COH(a) → OH(a) + C(a) on the cobalt (0001) surface; rev-vdW-DF2 (remark: this method missed its lab check); activation barrier from the adsorbed reactant: 1.51 eV
second transition state for B–N bond cleavage in the SiBN cluster model B(OH)2-NHSiH3 by HF and H3O⁺ in aqueous solution, 3 further explicit waters, etchant at 1 mol/L, its parts already together, associative path; at this point: B-N breaks; ωB97M-V/SMD//B3LYP-D4; B-N Wiberg bond order (bond to the leaving group): 0.16; intrinsic atomic orbital charge on the central B: 1.02 e; intrinsic atomic orbital charge on the leaving N: -0.97 e
glassy Si4O5N2, reaction Si-N + H2O → Si-OH + H-N of one molecule with one Si-N bond, at one 1.73 Å bond picked as typical, with the attacked Si bonded to 2 O and 2 N, and the leaving N to 3 Si at angles of 131° and 131° to the bond; PBE0-D3(BJ) on r2SCAN+rVV10 geometries (remark: a learned potential made the glass; the attacked bond doesn't fully break); calculated gap of the cell at Γ (in the product): 5.95 eV
protonolysis reaction SiH(CH3)3(g) + N2H4(g) → Si(CH3)3(NHNH2)(g) + H2(g); PW6B95-D3(BJ)//ωB97X-D3(BJ); reaction enthalpy at 298 K: -47.0 kJ/mol
4H-carborundum, Ru atom occupying a C lattice site, on the 2a site with 4 Si neighbours at a mean 1.89 Å; G0W0@r2SCAN + r2SCAN relaxation energies (remark: less sure for a partly filled d or f shell; the host's gap may be too narrow; not converged with the cell's size; not checked against measurements); transition level above valence band (+1/0): 1.03 eV
tetragonal GeSi3 [P-4m2], S atom occupying a Ge lattice site, an ordered alloy; r2SCAN with HSE06 band edges (remark: a further charge may be stable; this method missed its lab check); highest stable charge: 2 e; lowest stable charge: 0.00 e
amorphous InGaO_x (In/Ga = 3/1), In atom (bonded to 6 O; 3.53 Å from the defect) at an O vacancy holding one H (charge -1; as H on metal; the missing O was bonded to 3 In and 1 Ga; nearest metals In at 2.0 Å, Ga at 2.1 Å, In at 2.5 Å, In at 3.3 Å and In at 3.6 Å); DFT (r2SCAN) (remark: such values missed their lab check, which had only other elements; a learned potential made the glass; it may ionize in a larger cell; metals trap two of the electrons, and in HSE06 such forms are almost never as stable as charge +1; includes a lasting rearrangement of the glass); quadrupole coupling C_Q of ¹¹⁵In: 142 MHz; field-gradient asymmetry η: 0.06
electron-attachment-induced C2H4 loss from gas-phase TaF5(C2H4) giving TaF5⁻; ωB97M-V//ωB97X-D3(BJ) (remark: not checked against measurements); thermochemical threshold energy at 0 K: -0.74 eV
amorphous mixed oxide of indium, gallium and zinc in the atomic proportions 4:1:1, O atom (bonded to 3 In and 1 Zn; 2.46 Å from the defect) at an O vacancy holding two H (charge +2; as one H on metal and a hydroxyl; the missing O was bonded to 3 In and 1 Ga; nearest metals In at 2.2 Å, In at 2.2 Å, In at 2.3 Å, Ga at 2.4 Å and In at 3.1 Å); HSE06 on r2SCAN geometries (remark: such values missed their lab check; a learned potential made the glass); quadrupole coupling C_Q of ¹⁷O: 3.60 MHz
tetragonal dimolybdenum nitride (Mo2N) [I41/amd], Mn atom occupying a Mo lattice site; optB86b-vdW on r2SCAN geometries (remark: not checked against measurements; the host's order may not be its lowest; the perfect host can distort, which makes this less sure; may not be converged with the cell's size); solution energy (against bulk Mn and bulk Mo): -0.06 eV
Si(111) with one H bonded to every outermost Si atom, etch step (*Si)SiF3 + F2(g) → *SiF + SiF4(g) (F2 breaking the last Si-Si back bond), 1.15 nm² cell; r2SCAN+rVV10; zero-point correction to the reaction energy (from the separated reactants to the separated products): 0.07 eV
single Cu vacancy on CuAl(100) (C2/m phase, Al/Cu termination), ideal cut, lowest-energy termination, cell with β = 125°; RPBE + transition-state theory with r2SCAN vibrations (remark: the same calculation in r2SCAN missed its lab check on pure metals' adatoms; a lower path may exist; this ideal face wouldn't be stable in equilibrium); log10 of the defect's own diffusion coefficient in cm²/s at 300 °C (across [0-10]): -12.9
interstitial H in the Si3N4/Si(001) interface region, 2.1 Å into the Si from interface 1, bonded to 1 Si at charge +1, bonded to 1 Si at charge -1, Fermi level at the VBM of Si, against H2 molecules; DFT (r2SCAN) (remark: one site in one model; its depth differs with its charge; not checked against measurements); formation energy (charge +1): 0.34 eV
amorphous ZrO2 film on amorphous SiO2, O atom (bonded to 4 Zr at 2.14 to 2.34 Å; 2.2 Å into the amorphous ZrO2 from the interface) in a stack; r2SCAN ΔSCF on HSE06 geometries (remark: atoms' shifts narrowly missed their lab check; one small model of the interface); core-level O 1s binding-energy shift (relative to the mean line inside the amorphous ZrO2): -0.06 eV
the first transition state in the aqueous cleavage of the Si-O bond of SiF2-O in the ring SiF2O(SiH2O)3 (a cluster model of SiO2) by OH⁻, 3 further explicit waters, etchant at 1 mol/L, associative path; at this point: Si-O forms and H transfer; ωB97M-V/SMD//B3LYP-D4; Si-O Wiberg bond order (bond to the leaving group): 0.73; intrinsic atomic orbital charge on the central Si: 2.02 e; intrinsic atomic orbital charge on the leaving O: -1.01 e; Si-O Wiberg bond order (forming bond): 0.18
atomic Si adsorbed on Mo(321); rev-vdW-DF2 (remark: this method missed its lab check); formation energy (against SiH4(g) and H2(g)): -1.80 eV
SiCl4 on bare hex-La2O3(0001), coverage 0.83 per nm², intact; r2SCAN+rVV10 (remark: at best metastable, as a reacted form is lower in r2SCAN+rVV10); deformation energy of the surface: 1.15 eV; deformation energy of the adsorbate: 2.42 eV; interaction energy of the deformed adsorbate and surface: -5.32 eV; nonlocal dispersion term of the adsorption energy: -0.45 eV; zero-point energy change on adsorption: 0.02 eV; highest harmonic wavenumber of the adsorbate: 782 cm-1
SiCl2OH on Si-terminated tetragonal WSi2(112); optB88-vdW//rev-vdW-DF2 (remark: the same calculation in rev-vdW-DF2 missed its lab check; some starts fell apart, so it may be short-lived); formation energy (against H2O(g), SiH4(g), HCl(g) and H2(g)): -3.66 eV
bcc W(100) roughened by a compact island of about half a monolayer of its own atoms, 161 Å² surface cell; PBEsol + Boltzmann transport (remark: the same calculation in r2SCAN missed its lab check; the bare face reconstructs in this cell); diffuseness 1 - p of electron scattering (share of drift momentum lost, 0 if specular): 0.804; added resistivity times thickness per surface of a thick film: 13.91 μΩ cm nm
ion-pair production in the gas phase (e + B(GeH3)Cl2 → BCl2⁺ + GeH3⁻ + e); r2SCAN-D4//ωB97X-D3(BJ) (remark: not checked against measurements); thermochemical threshold energy at 0 K: 9.11 eV
β-trisilicon tetranitride, B atom occupying a N lattice site, 2c (on the threefold axis) N site, neutral, B relaxed off the site, 1e20 defects/cm³, averaged over directions; r2SCAN + T-matrix and Boltzmann transport (remark: this method missed its lab check; this method makes the pure crystal's conductivity far too high); lattice thermal conductivity at 200 K: 211 W/(m K); lattice thermal conductivity at 400 K: 97.5 W/(m K); lattice thermal conductivity at 600 K: 64.3 W/(m K)
O-deficient orthorhombic Pca2_1 Hf0.75Zr0.25O2 with uncompensated vacancies on 1.56% of the O sites, stress-free, one quasi-random Hf24Zr8O63 cell, uniform polarization reversal through the tetragonal structure; HSE06 on r2SCAN+rVV10 geometries (remark: not checked against measurements); switching barrier: 67.6 meV per formula unit
dissociation step *C2H5 → *CH3 + *CH2 on the (111) facet of Cu; rev-vdW-DF2 (remark: this method missed its lab check); activation barrier from the adsorbed reactant: 1.55 eV
Ti interstitial within a freestanding 2H-MoS2 monolayer; r2SCAN+rVV10 (remark: the same atoms are lower as another defect; not checked against measurements); formation energy when neutral (from hcp Ti): 3.39 eV